First-principles data

| crystal | space group | system | functional | remark | result |
|---|---|---|---|---|---|
| baddeleyite-type HfO2 | - | substitutional Tc impurity at the Hf site, charge -1, spin 1, about C1 symmetry, nucleus: O with 2 Hf at 2.03 to 2.10 Å and 1 Tc at 2.09 Å, 2.09 Å from the atom with the most spin | HSE | - | isotropic ¹⁷O hyperfine coupling a 2.33 MHz; axial ¹⁷O hyperfine coupling b (A∥ = a + 2b) -2.55 MHz; quadrupole coupling eQVzz/h of ¹⁷O -2.94 MHz; field-gradient asymmetry η 0.42; net spin on the atom (in its Voronoi cell) 0.039 electrons; net s spin on the atom (in its PAW sphere) -0.001 electrons |
| Rh2Si | Pnma | Co2Si-type structure, axes b < a < c, in tension along [010], other stresses relaxed | r²SCAN | past the first instability in r2SCAN | strain energy (at 20% tensile strain) 220.6 meV/atom |
| zinc blende gallium arsenide | - | N_{i}, spin state with total moment 1 μB for defect charge 0 and 0 μB for defect charge -1 | DD-r2SCAN | - | mass-weighted displacement ΔQ between the charge states (0/-1) 5.37 amu^½ Å; largest displacement of an atom between the charge states (0/-1) 0.53 Å |
| Si(100)-2×1 with the dangling bond of every dimer atom saturated by one Cl | - | etch step (*Si)2(*SiCl)CCl + HCl(g) → (*Si)2CHCl + *SiCl2 (HCl breaking the C-Si dimer bond; C in place of the reacting Si atom), 1.18 nm² slab model | r2SCAN+rVV10 | - | C-H distance at the transition state (a bond that the reaction forms) 1.83 Å; Si-Cl distance at the transition state (a bond that the reaction forms) 2.97 Å; H-Cl distance at the transition state (a bond that the reaction breaks) 1.36 Å; C-Si distance at the transition state (a bond that the reaction breaks) 3.18 Å |
| ferroelectric Pca2_1 HfO2(001) film sandwiched between W(110) electrodes under short-circuit conditions | - | 8 cation planes thick, bcc W strained to fit the film, abrupt single-domain model, polarization counted from cubic fluorite, with 1 O added for each outermost cation at its top interface, polarized toward the top interface, at the interface that the polarization points away from | r2SCAN+rVV10 | not checked against measurements | distance from the film's outermost cations to the electrode's first plane 2.78 Å; buckling of the electrode's first plane 0.24 Å; Bader charge of the nearer half of the electrode 3.19 e/nm²; mean Bader charge of the film's outermost O -1.25 e; greatest height of the film's O beyond its outermost cations 1.47 Å |
| monoclinic zirconium dioxide | - | Nb_{Zr}–Mg_{Zr} center, charge -2, spin 1/2, about C1 symmetry, nucleus: O with 3 Zr at 2.13 to 2.27 Å and 1 Nb at 2.19 Å, 2.19 Å from the atom with the most spin | HSE | the sign means little, as η is near 1 | quadrupole coupling eQVzz/h of ¹⁷O 1.04 MHz; field-gradient asymmetry η 0.94 |
| 3C-SiC | F-43m | Mn on Si's site, net spin 2 μB at charge +1 and 3 μB at charge 0 | DD-r2SCAN | such values missed their lab check | emission width at 0 K (electron capture at charge +1) 0.36 eV; emission width at 0 K (hole capture at charge 0) 0.36 eV |
| interstitial C near the interface of HfO2/SiO2 on Si(001) (model 2) | - | 0.1 Å into the amorphous SiO2 from interface 3, the second interface of SiO2 with HfO2, bonded to 2 O + 1 Si at charge +2, bonded to 1 Hf + 1 O + 1 Si at charge -1, Fermi level at the VBM of Si, against graphite | HISS | one site in one model; includes a wider rearrangement of the stack; not checked against measurements | formation energy (charge 0) 4.05 eV; formation energy (charge -1) 5.37 eV |
| a-In–Ga–Zn–O with cation ratio In:Ga:Zn = 3:2:1 | - | Ga atom (bonded to 4 O; 3.30 Å from the defect) at an O vacancy holding two H (charge 0; as two H on metals; the missing O was bonded to 2 In, 1 Ga and 1 Zn; nearest metals Zn at 1.7 Å, Ga at 2.0 Å, In at 2.8 Å, In at 2.8 Å and In at 3.2 Å) | r²SCAN | such values missed their lab check; a learned potential made the glass; includes a lasting rearrangement of the glass; the sign means little, as η is near 1 | quadrupole coupling C_Q of ⁷¹Ga 16.8 MHz; field-gradient asymmetry η 0.98 |
| surface-fluorinated β-Ga2O3(010), 11.6 F nm⁻² | - | reaction Ga(NH2)2* + F* + NH3(g) → Ga(NH2)3* + HF(g) at a top Ga atom (originally bonded to 3 F and 2 O), A = 1.37 nm² per surface cell | RPBE//r2SCAN+rVV10 | not checked against measurements; a state may be metastable; the surface is metastable, as it has a lower form | reaction energy of the ligand's uptake 0.75 eV |
| amorphous indium zinc oxide with an atomic In:Zn ratio of 1:1 | - | O atom (bonded to 2 In and 2 Zn; 3.58 Å from the defect) at interstitial H (charge +1; as a hydroxyl; nearest metals In at 2.6 Å, In at 2.6 Å, In at 2.8 Å, Zn at 2.9 Å and Zn at 3.1 Å) | r²SCAN | such values missed their lab check; a learned potential made the glass | quadrupole coupling C_Q of ¹⁷O -2.88 MHz; field-gradient asymmetry η 0.89 |
| a-In–Ga–Zn–O with cation ratio In:Ga:Zn = 1:1:4 | - | Zn atom (bonded to 3 O; to 4 O without the defect; 1.82 Å from the defect) at an O vacancy (charge 0; the missing O was bonded to 4 Zn; nearest metals Zn at 1.6 Å, Zn at 1.7 Å, Zn at 1.8 Å, Zn at 1.8 Å and Ga at 3.5 Å) | r²SCAN | such values missed their lab check; a learned potential made the glass | quadrupole coupling C_Q of ⁶⁷Zn 15.1 MHz; field-gradient asymmetry η 0.87 |